Computed values

r2SCAN run on Li6BBiN2 (space group Cmmm) finished: crystallographic density D_x = 3.59 g/cm^3, energy above the convex hull of competing phases = 62 meV per atom, cohesive energy = 3.52 eV atom⁻¹
PBE run on hexagonal intermetallic Re3Pt (space group P6_3/mmc) finished: crystallographic density D_x = 20.93 g/cm^3, cohesive energy = 7.51 eV atom⁻¹, N(E_F) = 0.29 per eV per atom